Simulation summary

Calculations on a neutral Ge vacancy (site 2 of 6) in triclinic ordered Sn₀.₃₁₂₅Ge₀.₃₇₅Si₀.₃₁₂₅ (P1) (32-atom simulation cell) with DFT (r2SCAN) yield a maximum change in position of a host atom of 2.576 Å. Calculations on a monoclinic ordered InGaS₁.₅Se₁.₅(100) slab (C2) (thickness t = 14.3 Å) with hybrid DFT (HSE06) yield a valence band maximum below the vacuum level of 6.30 eV. Calculations on a neutral As-on-Ni antisite in cubic NiZnAs (F4̄3m) (24-atom simulation cell) with mBEEF yield a density of states within about 0.4 eV of the Fermi energy of 0.336 states/eV per atom. Calculations on a monoclinic MgAg₈Sn₂(110) slab (C2/m) (thickness t = 7.9 Å) with DFT (r2SCAN) yield a surface energy per unit area of 0.95 J m-2. With WC, we obtain for tetragonal Ti₅Zn₂Al (I4/mmm) a density of states within about 0.2 eV of the Fermi energy of 1.057 states/eV per atom. Calculations on orthorhombic ordered Sc₄Pt₃Sn₀.₅Ge₀.₅ (Fmm2) with DFT (LDA) (remark: doubtful: it includes the strain energy of another functional's geometry) yield a Sc₄Pt₃Ge–Sc₄Pt₃Sn mixing energy (Pmm2 endmembers as reference) of 4.668 meV atom⁻¹. Calculations on a cubic RuCoGaGe(110) slab (F4̄3m) (thickness t = 8.3 Å) with DFT (r2SCAN) yield a mean nearest-neighbor separation of 2.461 Å, a slab thickness between the outermost nuclei of 6.706 Å and a minimum nearest-neighbour distance of 2.385 Å. Calculations on orthorhombic ordered PbSe₀.₆₂₅S₀.₁₂₅Te₀.₂₅ (F222) with PET-OMat-S (machine-learned potential) yield a volume per atom of 31.0 Å³ per atom. Calculations on monoclinic KFeAgF₆ (C2) with DFT-PBEsol (remark: without LO-TO splitting) yield a highest-frequency Γ mode without LO–TO splitting of 545 cm^-1. With DFT (r2SCAN), we obtain for a trigonal YTlGeBr₆(112̄0) slab (P312) (thickness t = 7.2 Å) a valence band maximum below the vacuum level of 7.01 eV. With DFT-PBEsol, we obtain for a tetragonal PuOCl(100) slab (P4/nmm) (thickness t = 9.8 Å) (remark: doubtful) a WF of 3.31 eV. Calculations on a neutral Ga vacancy (next to 1 As and 3 P) in Ga3P2As (Pmn21) (24-atom cell, from the pure elements) with DFT (r2SCAN) yield a defect formation energy of 4.43 eV.